Calculated properties

## titanium trialuminide [I4/mmm], freestanding 0.43-nm-diameter nanowire oriented along the [001] direction, D022 structure, 8 atoms per repeat, as Al6Ti2, 300 K, current along the wire
r²SCAN results
remark: not checked against measurements; partly reconstructed from the ideal cut; magnetic here, unlike the bulk, perhaps spuriously; another spin state competes
ballistic Landauer conductance: 2.00 G₀
ballistic Landauer conductance per cross-sectional area G/A: 1.06 ×10¹⁵ S/m²
area-normalized ballistic conductance relative to bulk: 2.12
(σ/τ)/(σ/τ)_bulk at equal constant τ: 3.94
G↑/(G↑ + G↓) in the ballistic limit (↑ = majority spin): 25 %

## Cu3Al [Pmmn], free-standing 0.94 nm diameter [100] nanowire, with the a axis shorter than b, 24 atoms per repeat, as Al6Cu18, 300 K, current along the wire
RPBE on rescaled r2SCAN geometries results
remark: not checked against measurements
ballistic-limit conductance (chemical potential shift Δμ = -0.2 eV): 7.62 G₀
ballistic-limit conductance (chemical potential shift Δμ = -0.1 eV): 8.25 G₀
ballistic-limit conductance (chemical potential shift Δμ = +0.1 eV): 8.73 G₀
ballistic-limit conductance (chemical potential shift Δμ = +0.2 eV): 8.80 G₀

## tantalum nitride [P-6m2], freestanding 1.34-nm-diameter nanowire oriented along the [0001] direction, 38 atoms per repeat, as Ta19N19, 300 K, current along the wire
RPBE on rescaled r2SCAN geometries results
remark: not checked against measurements; a lower magnetic state may have been missed
ballistic-limit conductance (chemical potential shift Δμ = -0.2 eV): 6.86 G₀
ballistic-limit conductance (chemical potential shift Δμ = -0.1 eV): 5.89 G₀
ballistic-limit conductance (chemical potential shift Δμ = +0.1 eV): 8.75 G₀
ballistic-limit conductance (chemical potential shift Δμ = +0.2 eV): 9.02 G₀

## titanium disilicide [Cmcm], freestanding 1.47-nm-diameter nanowire oriented along the [100] direction, 42 atoms per repeat, as Ti14Si28, 300 K, current along the wire
RPBE on rescaled r2SCAN geometries results
remark: not checked against measurements; functionals differ widely on its moments; its moments gain little, and may vanish with more k-points
ballistic Landauer conductance: 6.55 G₀
ballistic Landauer conductance per cross-sectional area G/A: 0.295 ×10¹⁵ S/m²
area-normalized ballistic conductance relative to bulk: 0.826
(σ/τ)/(σ/τ)_bulk at equal constant τ: 0.320
G↑/(G↑ + G↓) in the ballistic limit (↑ = majority spin): 53 %

## ruthenium aluminide [Pm-3m], freestanding 0.44-nm-diameter nanowire oriented along the [111] direction, 6 atoms per repeat, as Al3Ru3, 300 K, current along the wire
PBEsol on rescaled r2SCAN geometries results
remark: not checked against measurements
ballistic-limit conductance (chemical potential shift Δμ = +0.1 eV): 2.17 G₀

## cobalt disilicide [Fm-3m], freestanding 1.64-nm-diameter nanowire oriented along the [100] direction, 90 atoms per repeat, as Co30Si60, 300 K, current along the wire
r²SCAN results
remark: not checked against measurements; partly reconstructed from the ideal cut
ballistic-limit conductance (chemical potential shift Δμ = +0.2 eV): 6.27 G₀

## scandium trialuminide [Pm-3m], freestanding 2.15-nm-diameter nanowire oriented along the [111] direction, 151 atoms per repeat, as Al113Sc38, 300 K, current along the wire
RPBE on rescaled r2SCAN geometries results
remark: not checked against measurements; the k-mesh may miscount a channel
ballistic Landauer conductance: 8.76 G₀
ballistic Landauer conductance per cross-sectional area G/A: 0.182 ×10¹⁵ S/m²
area-normalized ballistic conductance relative to bulk: 0.340
(σ/τ)/(σ/τ)_bulk at equal constant τ: 0.0811

## tantalum arsenide [I4_1md], freestanding 1.24-nm-diameter nanowire oriented along the [100] direction, 24 atoms per repeat, as Ta12As12, 300 K, current along the wire
RPBE on rescaled r2SCAN geometries results
remark: not checked against measurements; partly reconstructed from the ideal cut
ballistic Landauer conductance: 2.23 G₀
ballistic Landauer conductance per cross-sectional area G/A: 0.140 ×10¹⁵ S/m²
area-normalized ballistic conductance relative to bulk: 3.46
(σ/τ)/(σ/τ)_bulk at equal constant τ: 0.862
G↑/(G↑ + G↓) in the ballistic limit (↑ = majority spin): 60 %

## Pt2Al3 [P-3m1], freestanding 0.98-nm-diameter nanowire oriented along the [2-1-10] direction, 20 atoms per repeat, as Al12Pt8, 300 K, current along the wire
PBEsol + non-self-consistent spin-orbit coupling on rescaled r2SCAN geometries results
remark: not checked against measurements; partly reconstructed from the ideal cut
ballistic Landauer conductance: 7.08 G₀
ballistic Landauer conductance per cross-sectional area G/A: 0.727 ×10¹⁵ S/m²
area-normalized ballistic conductance relative to bulk: 1.52
(σ/τ)/(σ/τ)_bulk at equal constant τ: 0.821

## molybdenum disilicide [I4/mmm], freestanding 2.04-nm-diameter nanowire oriented along the [100] direction, 78 atoms per repeat, as Mo26Si52, 300 K, current along the wire
r²SCAN results
remark: not checked against measurements; magnetic here, unlike the bulk, perhaps spuriously; functionals differ widely on its moments; its moments gain little, and may vanish with more k-points
ballistic Landauer conductance: 9.64 G₀
ballistic Landauer conductance per cross-sectional area G/A: 0.229 ×10¹⁵ S/m²
area-normalized ballistic conductance relative to bulk: 2.12
(σ/τ)/(σ/τ)_bulk at equal constant τ: 1.06
G↑/(G↑ + G↓) in the ballistic limit (↑ = majority spin): 43 %

## triniobium aluminide [Pm-3n], freestanding 1.02-nm-diameter nanowire oriented along the [100] direction, 24 atoms per repeat, as Al6Nb18, 300 K, current along the wire
RPBE on rescaled r2SCAN geometries results
remark: not checked against measurements
ballistic Landauer conductance: 3.83 G₀
ballistic Landauer conductance per cross-sectional area G/A: 0.360 ×10¹⁵ S/m²
area-normalized ballistic conductance relative to bulk: 0.374
(σ/τ)/(σ/τ)_bulk at equal constant τ: 0.255
G↑/(G↑ + G↓) in the ballistic limit (↑ = majority spin): 70 %

## Ni2Si [Pnma], free-standing 0.64 nm diameter [001] nanowire, 21 atoms per repeat, as Ni14Si7, 300 K, current along the wire
r²SCAN results
remark: not checked against measurements; magnetic here, unlike the bulk, perhaps spuriously; functionals differ widely on its moments; another spin state competes; another spin state is nearly tied, and may conduct very differently
ballistic Landauer conductance: 2.17 G₀
ballistic Landauer conductance per cross-sectional area G/A: 0.527 ×10¹⁵ S/m²
area-normalized ballistic conductance relative to bulk: 0.873
(σ/τ)/(σ/τ)_bulk at equal constant τ: 0.687
G↑/(G↑ + G↓) in the ballistic limit (↑ = majority spin): 61 %